Computed values

Formula & Space group & Case & Theory & Remark & Result \\
\hline
Pb2CuIn3Se7 & Cm & - & r²SCAN, of the electrons alone, at long wavelengths & - & refractive index 3.496; birefringence 0.287 \\
monoclinic ScSF & C2/m & - & r²SCAN+D4 & without LO-TO splitting & top optical phonon 490 cm⁻¹ \\
trigonal SnSc$_4$N$_3$ & P3m1 & - & DFT-PBEsol & - & phonon-limited resistivity at 300 K along the best direction 11.14 μΩ cm; ratio of the highest to the lowest resistivity by direction 6.53; resistivity at 300 K of a square wire 8 nm wide 25.0 μΩ cm \\
monoclinic AgCuNa$_4$Sb$_2$ & C2/m & temperature: 300, doping: 18 & r²SCAN's bands with HSE06's correction to the gap (with spin-orbit coupling) & - & calculated band gap with spin-orbit coupling, negative for an overlap 0.95 eV \\
Ra2BiF7 & Cm & - & DFT-r2SCAN & - & electronic permittivity 2.58; lowest optical vibration at Γ 38 cm⁻¹; highest vibration at Γ, with the longitudinal shift 473 cm⁻¹; mean frequency of the polar vibrations 112 cm⁻¹ \\
tetragonal RuTi$_2$C & P4/mmm & - & DFT-r2SCAN & - & volume 13 Å³ per atom \\
rhombohedral metaboric acid (HBO$_2$) & R$\bar{3}$m & - & DFT-r2SCAN & - & calculated band gap 8.4 eV \\
TlI3 & C2/m & - & derived from perturbation theory for the dielectric response (r²SCAN) & - & birefringence within the layers 2.519 \\
cubic MoCoBa$_2$O$_6$ & Fm$\bar{3}$m & - & r²SCAN+U & - & net moment 0.0 μB per atom \\
orthorhombic Y$_2$Se$_3$Br & Immm & - & rev-vdW-DF2 & - & net moment 0.0 μB per atom \\
hexagonal TaCdS$_2$ & P6$_3$/mmc & - & r²SCAN+rVV10 & - & calculated band gap 0.0 eV \\
MgZn2TeO6 & R3 & - & DFT-r2SCAN & - & volume 11 Å³ per atom \\